Simulation summary

Compound & System & Method & Remark & Result \\
\hline
bare Cu(111) & reaction [C6H6N]* + TiI4 → I* + [C6H6N]TiI3 at a full inhibitor layer of aniline (bound by aniline → C6H6N* + ½ H2; 5.4 per nm²), 1.48 nm² cell & optB88-vdW//r2SCAN+rVV10 & not checked against measurements; a lower path may exist; from a constrained structure, not a true saddle & transition-state energy (relative to the separated reactants) 5.75 eV; activation barrier (from the adsorbed state) 6.37 eV \\
clean tungsten (110) surface & reaction MoO2(acac)2 → MoO(acac)2* + O* (MoO2(acac)2 = bis(acetylacetonato)dioxomolybdenum) at a full inhibitor layer of acetic acid (bound by AcOH → C2H3O2* + ½ H2; 7.4 per nm²), less one molecule per cell,, surface cell area 1.48 nm² & rev-vdW-DF2//r2SCAN+rVV10 & not checked against measurements; from a constrained structure, not a true saddle; its electronic state is in doubt; the inhibitors move aside, over an unknown barrier & transition-state energy (relative to the separated reactants) 1.17 eV; activation barrier (from the adsorbed state) 1.80 eV; shift of the transition-state energy by the inhibitor (inhibited less uninhibited surface, each at its best site) 6.67 eV \\
clean ruthenium (10-10) surface & reaction Ru(EtCp)2 → C14H17Ru* + H* (by C-H scission; Ru(EtCp)2 = bis(ethylcyclopentadienyl)ruthenium) at a full inhibitor layer of (dimethylamino)trimethylsilane (bound by SiMe3(NMe2) → SiC5H14N* + ½ H2; 2.2 per nm²), less one molecule per cell,, surface cell area 0.92 nm² & optB88-vdW//r2SCAN+rVV10 & not checked against measurements; its electronic state is in doubt; r2SCAN+rVV10's magnetism here may be an artefact & transition-state energy (relative to the separated reactants) -0.59 eV; shift of the transition-state energy by the inhibitor (inhibited less uninhibited surface, each at its best site) 2.56 eV; reaction energy (from the separated reactants to the adsorbed products) -1.49 eV \\
a-HfO2 with an OH site density of 6.7 sites/nm² & reaction O-H* + HfCl4 → O-HfCl3* + HCl at a full inhibitor layer of benzoic acid (bound by PhCOOH + OH* → C7H5O2* + H2O; 5.0 per nm²), surface cell area 1.19 nm² & rev-vdW-DF2//r2SCAN+rVV10 & not checked against measurements; from a constrained structure, not a true saddle; one patch of a glass that a learned potential made & transition-state energy (relative to the separated reactants) 3.88 eV; activation barrier (from the adsorbed state) 4.26 eV; shift of the transition-state energy by the inhibitor (inhibited less uninhibited surface, each at its best site) 5.19 eV \\
bare TiN(100) & reaction [C6H13S]* + Mo(CO)6 → [C6H13S]Mo(CO)5* + CO at a full inhibitor layer of hexanethiol (bound by HexSH → C6H13S* + ½ H2; 5.6 per nm²), less one molecule per cell,, 1.78 nm² cell & rev-vdW-DF2//r2SCAN+rVV10 & not checked against measurements; a higher saddle may lie on the way; from a constrained structure, not a true saddle & transition-state energy (relative to the separated reactants) 2.79 eV; activation barrier (from the adsorbed state) 3.22 eV \\
SiOCH model surface of methylated a-SiO2 (2.8 Si-CH3/nm², 1.4 OH/nm²) & reaction [C7H17NO2Si]H* + Ru(EtCp)2 → [C7H17NO2Si]Ru(EtCp)* + EtCpH (Ru(EtCp)2 = bis(ethylcyclopentadienyl)ruthenium) at a full inhibitor layer of (3-aminopropyl)triethoxysilane (bound by APTES + H* → SiC7H18NO2* + C2H6O; 0.7 per nm²), surface cell area 1.45 nm² & ωB97M-V//r2SCAN+rVV10 & not checked against measurements; an unconfirmed saddle; one patch of a glass that a learned potential made; the slab may have a lower form & transition-state energy (relative to the separated reactants) 1.84 eV; activation barrier (from the adsorbed state) 2.78 eV \\